First-principles data

amorphous multicomponent oxide with In, Ga and Zn cations in a mole ratio of 10:1:1, O atom (neighbours In at 2.09 Å (which has 5 O), In at 2.10 Å (5 O), In at 2.21 Å (6 O); 2.7 Å from the defect) at an O vacancy holding one H (charge +1; as H on metal; the missing O was bonded to 3 In and 1 Zn; nearest metals In at 2.1 Å, In at 2.2 Å, Zn at 2.4 Å, In at 2.8 Å and In at 3.4 Å); LAK on r2SCAN geometries (remark: such values missed their lab check; a learned potential made the glass); oxygen-17 quadrupolar coupling C_Q: 1.38 MHz; asymmetry parameter η of the electric field gradient tensor: 0.25
CoAl (No. 221), free-standing 1.2 nm thick (110) film, 6 atomic planes, ordered array of 8.9 H adatoms per nm² on the upper surface, at 300 K, current flow in the [11̄0] direction; PBEsol (remark: not checked against measurements); ballistic conductance per unit width G/W: 6.51 G₀/nm; Sharvin conductance per unit cross section G_Sh/A: 0.421 ×10¹⁵ S/m²; conductance per unit cross section relative to bulk in the ballistic limit: 0.966; relative conductivity σ/σ_bulk (constant-τ approximation, same τ for both): 0.796; ballistic conductance normalised by that of the bare film for the same transport direction: 0.997
WN (No. 221), lithium interstitial migration; r²SCAN (remark: not checked against measurements); E_m (3D): 7.10 eV; formation energy of the highest transition state for Li migration, referenced to bulk Li: 5.26 eV
tetragonal (P42/nmc) HfO2 with Mg on 6.25% of the cation sites and compensating vacancies on 3.12% of the O sites, clamped to the polar phase's (111) plane at +2% biaxial strain, in its own lowest orientation, one quasi-random Hf30Mg2O62 cell; PBEsol (remark: the same calculation in r2SCAN+rVV10 missed its lab check; the tetragonal cell is distorted, and is tetragonal only on average); ε_r^S (static, mean): 29.1; static ε^S_33 in the film frame, fourfold axis at ~55° to the film normal: 24.3; ε_min^S (static, smallest principal value): 20.5; intermediate principal clamped static permittivity ε^S: 30.3; largest principal static dielectric constant at fixed strain: 36.4
defect complex of an oxygen vacancy and an added nitrogen atom near the a-Al₂O₃/a-InGa₃Zn₂O₈ heterointerface, depth in a-InGa₃Zn₂O₈ = 0.8 Å, relative to interface 2; HISS (remark: one site in one model; a lower structure may be missing; not checked against measurements); E_bind of N (isolated-atom reference, positive = stable against loss of the atom), E_F at the amorphous InGa₃Zn₂O₈ CBM: 4.66 eV
CCHCCO adsorbed on the Ru (101̄5) facet; optB88-vdW//rev-vdW-DF2 (remark: the same calculation in rev-vdW-DF2 missed its lab check); formation energy referenced to gas-phase CH₄, H₂O and H₂: 4.49 eV
initially bare Ir(111), after adsorbing 5.2 I per nm², 0.76 nm² cell; r2SCAN+rVV10 (remark: this method missed its lab check on level shifts); work function: 4.04 eV; ΔΦ relative to the unmodified surface: -1.61 eV
all-amorphous Al₂O₃-on-In₃GaZn₂O₈ stack, O atom (bonded to 1 H at 1.02 Å and 2 Al at 1.75 to 1.81 Å; bonded to the added H; 3.6 Å into the amorphous Al2O3 from the interface) at interstitial H (charge +1; 4.1 Å into the amorphous Al2O3 from the interface) in a stack; r2SCAN ΔSCF on HSE06 geometries (remark: atoms' shifts narrowly missed their lab check; one small model of the interface; includes a wider rearrangement of the stack); O 1s chemical shift relative to the same atom in the absence of the defect: 1.63 eV
bare amorphous InGaZnO4, surface Zn atom (bonded to 3 O, and to C of the adsorbate; 1.6 Å below the adsorbate-free surface's top heavy atom) beside intact adsorbed InEt3, coverage 0.86 per nm²; PBEsol ΔSCF on r2SCAN+rVV10 geometries (remark: its lab check passed, but had no case like this; one small patch, and a learned potential made the glass; its calibration, in a metal, may not carry over; at best metastable, as a reacted form is lower); Zn 2p3/2 core-level binding energy (CLBE, from the surface's pre-adsorption vacuum level, aligned to one measured peak): 1027.15 eV
the gas-phase reaction SnMe2(NH2)2 → SnMe2(NH2) + NH2; PBE0-D3(BJ) (remark: not checked against measurements); bond strength as the dissociation enthalpy at T = 298 K: 302.9 kJ mol⁻¹; ΔrS(298 K, 1 bar): 160 J/(mol K)
gaseous TiCl3(acac), name: (acetylacetonato)trichlorotitanium; B2GP-PLYP-D3(BJ)//ωB97X-D3(BJ) (remark: not checked against measurements); ionisation energy (vertical): 9.63 eV; first adiabatic ionization energy: 9.04 eV; vertical electron affinity EA_v: 1.59 eV; AEA: 2.13 eV; anion VDE: 2.59 eV
interstitial H in a stack of orthorhombic Hf0.5Zr0.5O2 between TiN(111) electrodes with 5.6 more O per nm², 2.6 Å inside the electrode from interface 1, 6.3×10¹³ per cm²; HSE06 (remark: one site in one model; run without spin); Bader partial charge of H: -0.43 e